Calculated properties

The (0001) surface of MnNi3 in R-3m (4.0 Å film) was studied in HSE06 (remark: doubtful), where its WF equals 4.13 eV.